{"formula": "Ca2ZnNi2", "sg": "Immm", "xc": "DFT-HSE06", "near-Fermi-level density of states (DOS, window half-width ≈ 0.2 eV) [states/eV per atom]": 0.383}
{"formula": "MnPb₂", "sg": "I4/mcm", "case": "+4.5% shear, axes [110] and [001]", "xc": "DFT (LDA)", "near-Fermi-level density of states (DOS, window half-width ≈ 0.2 eV) [states/eV per atom]": 0.764, "maximum spin magnetic moment on a single atom [μ_B]": 3.539}
{"formula": "TiRu2", "sg": "Fd-3m", "case": "on the lattice of TiCo2", "xc": "DFT-HSE06", "near-Fermi-level density of states (DOS, window half-width ≈ 0.2 eV) [states/eV per atom]": 0.742}
{"formula": "NbSe", "sg": "P6₃/mmc", "case": "using the NbS cell parameters", "xc": "DFT-HSE06", "near-Fermi-level density of states (DOS, window half-width ≈ 0.2 eV) [states/eV per atom]": 0.489, "⟨v_F⟩ [10⁵ m/s]": 6.532}
{"formula": "InGa₂AlN₂As₂", "sg": "Pm", "case": "using the InGa₂AlN₂P₂ cell parameters", "xc": "DFT-HSE06", "near-Fermi-level density of states (DOS, window half-width ≈ 0.2 eV) [states/eV per atom]": 0.075}
{"formula": "Ni6Zn2N", "sg": "Fm-3m", "xc": "DFT-HSE06", "near-Fermi-level density of states (DOS, window half-width ≈ 0.2 eV) [states/eV per atom]": 0.496}
{"formula": "Ti₄Cu", "sg": "I4/mmm", "xc": "DFT-r2SCAN", "near-Fermi-level density of states (DOS, window half-width ≈ 0.2 eV) [states/eV per atom]": 1.095, "direction-averaged Drude plasma frequency [eV]": 2.950, "intraband plasma frequency ω_p (E ∥ ab) [eV]": 3.035, "ω_p ∥ c [eV]": 2.773, "direction-averaged ρλ [10⁻¹⁶ Ω m²]": 13.29, "ρ_0λ within the basal plane [10⁻¹⁶ Ω m²]": 12.84}
{"formula": "HfTi2Te6", "sg": "P-31m", "case": "-3% biaxial strain in the (0001) plane", "xc": "rVV10", "near-Fermi-level density of states (DOS, window half-width ≈ 0.2 eV) [states/eV per atom]": 0.512, "mean in-plane stress (negative in compression) [GPa]": -2.499}
{"formula": "ZrMoC", "sg": "P31m", "xc": "WC", "near-Fermi-level density of states (DOS, window half-width ≈ 0.2 eV) [states/eV per atom]": 0.646}
{"formula": "YScAu2Ga2", "sg": "P-3m1", "xc": "DFT-HSE06", "near-Fermi-level density of states (DOS, window half-width ≈ 0.2 eV) [states/eV per atom]": 0.279}
{"formula": "InB₄N₃P₂", "sg": "Cm", "xc": "DFT (LDA)", "near-Fermi-level density of states (DOS, window half-width ≈ 0.2 eV) [states/eV per atom]": 0.125}
{"formula": "Al₂In₂N₂PAs", "sg": "Pmm2", "xc": "DFT-r2SCAN", "near-Fermi-level density of states (DOS, window half-width ≈ 0.2 eV) [states/eV per atom]": 0.143}